[PET-OMAD-S (machine-learned potential)] tetragonal BeIn2N4Si in I-42m: E_form = -0.5 eV/atom
[MACE-MPA-0 (machine-learned potential)] triclinic BrCl2H3I3K3 in P1: E_form = -1.1 eV/atom
[optB88-vdW] rhombohedral Al2AsIn2Sb3 in R3m: E_form = -0.2 eV/atom
[hybrid DFT (HSE06)] monoclinic C2N4NbTa4Zr in Cm: E_form = -1.0 eV/atom